Computed values

- the gas-phase dissociative ionization e⁻ + GeCl2(NH3) → GeCl2 + NH3⁺ + 2 e⁻: ωB97M-V//ωB97X-D3(BJ) (remark: not checked against measurements) minimum energy thermochemically required for the reaction at 0 K 10.96 eV
- gas-phase dissociative ionization e⁻ + TiCl3(acac) → TiCl3⁺ + acac + 2 e⁻, acac: acetylacetonato: ωB97M-V//ωB97X-D3(BJ) (remark: not checked against measurements) minimum energy thermochemically required for the reaction at 0 K 12.76 eV
- the gas-phase dissociative electron attachment e⁻ + SiH(OEt) → SiH + OEt⁻: ωB97M-V//ωB97X-D3(BJ) (remark: not checked against measurements) minimum energy thermochemically required for the reaction at 0 K 3.10 eV
- SnCl(OH2) + Cl⁺ + 2e⁻ channel in the electron ionization of gas-phase SnCl2(OH2): B2GP-PLYP-D3(BJ)//ωB97X-D3(BJ) (remark: not checked against measurements) minimum energy thermochemically required for the reaction at 0 K 17.03 eV
- gas-phase dissociative electron attachment e⁻ + Ir(acac)2 → Ir(acac) + acac⁻, acac: acetylacetonato: B2GP-PLYP-D3(BJ)//ωB97X-D3(BJ) (remark: not checked against measurements) minimum energy thermochemically required for the reaction at 0 K 2.33 eV
- the gas-phase dissociative ionization e⁻ + TiO(OH) → Ti(OH)⁺ + O + 2 e⁻: B2GP-PLYP-D3(BJ)//ωB97X-D3(BJ) (remark: not checked against measurements) minimum energy thermochemically required for the reaction at 0 K 13.49 eV
- gas-phase electron-impact dissociative ionization e + IrO2I → IrOI⁺ + O + 2e: ωB97M-V//ωB97X-D3(BJ) (remark: not checked against measurements; a ground state's spin is unsure; spin-contaminated) minimum energy thermochemically required for the reaction at 0 K 14.30 eV
- gas-phase ion-pair formation e⁻ + Hf(NMe2)3 → Hf(NMe2)2⁺ + NMe2⁻ + e⁻: r2SCAN-D4//ωB97X-D3(BJ) (remark: not checked against measurements) minimum energy thermochemically required for the reaction at 0 K 8.96 eV
- the gas-phase ion-pair formation e⁻ + Co(CO)(NO)(NCMe) → Co(CO)(NO)⁻ + MeCN⁺ + e⁻, NCMe: acetonitrile: PBE0-D3(BJ)//ωB97X-D3(BJ) (remark: not checked against measurements) minimum energy thermochemically required for the reaction at 0 K 11.40 eV
- gas-phase electron-impact dissociative ionization e + TiF2(OH) → TiF(OH)⁺ + F + 2e: r2SCAN-D4//ωB97X-D3(BJ) (remark: not checked against measurements) minimum energy thermochemically required for the reaction at 0 K 13.76 eV
- gas-phase dissociative ionization e⁻ + WOCl4(SMe2) → WCl4(SMe2) + O⁺ + 2 e⁻: r2SCAN-D4//ωB97X-D3(BJ) (remark: not checked against measurements) minimum energy thermochemically required for the reaction at 0 K 19.68 eV
- gas-phase Cr(CO)5⁺ production via e⁻ + Cr(CO)6 → Cr(CO)5⁺ + CO + 2e⁻: ωB97M-V//ωB97X-D3(BJ) (remark: far from the other functionals; the double hybrid and the other functionals disagree; may be wrong, to judge by measurements; a ground state's spin is unsure) minimum energy thermochemically required for the reaction at 0 K 9.09 eV
- gas-phase ion-pair formation e⁻ + SnMe3(NHMe) → SnMe2(NHMe)⁺ + CH3⁻ + e⁻: PBE0-D3(BJ)//ωB97X-D3(BJ) (remark: not checked against measurements) minimum energy thermochemically required for the reaction at 0 K 8.85 eV
- gas-phase electron-impact dissociative ionization e + RhCl2(OH) → RhCl(OH)⁺ + Cl + 2e: B2GP-PLYP-D3(BJ)//ωB97X-D3(BJ) (remark: not checked against measurements; a ground state's spin is unsure) minimum energy thermochemically required for the reaction at 0 K 12.02 eV
- ion-pair production in the gas phase (e + BrCN → Br⁺ + CN⁻ + e), parent molecule: cyanogen bromide: r2SCAN-D4//ωB97X-D3(BJ) (remark: not checked against measurements) minimum energy thermochemically required for the reaction at 0 K 11.87 eV
- ion-pair process e⁻ + Ni(CO)2(PH3) → [Ni(CO)2]⁻ + [PH3]⁺ + e⁻ (gas phase): PBE0-D3(BJ)//ωB97X-D3(BJ) (remark: not checked against measurements; the double hybrid and the other functionals disagree) minimum energy thermochemically required for the reaction at 0 K 10.23 eV
- process e⁻ + AlH(CF3) → AlH + CF3⁻ (dissociative attachment, gas phase): B2GP-PLYP-D3(BJ)//ωB97X-D3(BJ) (remark: not checked against measurements) minimum energy thermochemically required for the reaction at 0 K 0.22 eV
- Ga⁻ formation from gaseous Ga(SH) by electron attachment with loss of neutral SH: B2GP-PLYP-D3(BJ)//ωB97X-D3(BJ) (remark: not checked against measurements; an atom's spin-orbit lowering may be too small) minimum energy thermochemically required for the reaction at 0 K 3.39 eV
- gas-phase dissociative ionization e⁻ + AsCl2(NEtMe) → AsCl(NEtMe) + Cl⁺ + 2 e⁻: PBE0-D3(BJ)//ωB97X-D3(BJ) (remark: not checked against measurements) minimum energy thermochemically required for the reaction at 0 K 16.30 eV
- gas-phase dissociative ionization e⁻ + Ti(C5Me5)(OMe)3 → Ti(C5Me5)(OMe)2⁺ + OCH3 + 2 e⁻: r2SCAN-D4//ωB97X-D3(BJ) (remark: not checked against measurements) minimum energy thermochemically required for the reaction at 0 K 9.44 eV
- gas-phase dissociative electron attachment e⁻ + HfCpBr3 → HfBr3⁻ + Cp: r2SCAN-D4//ωB97X-D3(BJ) (remark: not checked against measurements) minimum energy thermochemically required for the reaction at 0 K 3.12 eV
- gas-phase dissociative electron attachment e⁻ + AsH(NHMe)2 → AsH(NHMe) + NHMe⁻: PBE0-D3(BJ)//ωB97X-D3(BJ) (remark: not checked against measurements) minimum energy thermochemically required for the reaction at 0 K 2.20 eV
- gas-phase dissociative ionization e⁻ + Mo(NtBu)Cl2 → Mo(NtBu)Cl⁺ + Cl + 2 e⁻: B2GP-PLYP-D3(BJ)//ωB97X-D3(BJ) (remark: not checked against measurements; spin-contaminated) minimum energy thermochemically required for the reaction at 0 K 11.62 eV
- gas-phase dissociative electron attachment e⁻ + Ru(EtCp)Et(CO)2 → RuEt(CO)2⁻ + EtCp: r2SCAN-D4//ωB97X-D3(BJ) (remark: not checked against measurements) minimum energy thermochemically required for the reaction at 0 K 1.84 eV